Calculated properties

At the LAK on r2SCAN geometries level, an In atom (neighbours O at 2.14, 2.17, 2.17, 2.21 and 2.26 Å; nearest metal Zn at 3.14 Å; 2.0 Å from the defect) with the most spin in its sphere at an O vacancy (charge +1; the missing O was bonded to 2 In and 2 Zn; nearest metals In at 2.0 Å, Zn at 2.4 Å, In at 2.5 Å, Zn at 2.7 Å and Zn at 2.8 Å) in amorphous indium zinc oxide with an atomic In:Zn ratio of 1:3 (remark: a learned potential made the glass; it may ionize in a larger cell; this form is never the stable one in HSE06) shows a local s spin magnetization inside the PAW sphere of 0.069 electrons, an atomic p spin population (PAW sphere) of 0.054 electrons and a spin-up minus spin-down d occupation in the atom's PAW sphere of 0.007 electrons.
At the scalar-relativistic CCSD(T) level, the isolated neutral Cs–Au diatomic system (head-on approach along the lowest potential curve found, at the stated c.m. energy) (remark: not checked against measurements; less sure, as one determinant describes the pair poorly) shows an internuclear separation at closest approach for E = 1000 eV of 0.781 angstrom.